DFT results

Formula  System  Functional  Remark  Effective coordination number of La  Largest displacement of La from its ideal site [Å]  Mean bond length of P [Å]  Shortest bond of P [Å]  Effective coordination number of P  Largest displacement of P from its ideal site [Å]
TiO2 (anatase, 16 f.u.) with Ti partially replaced by 1 La and 1 P  lowest-energy configuration found, zero stress, space group P1  r2SCAN+rVV10  not checked against measurements  5.4  0.27  1.549  1.527  4  0.50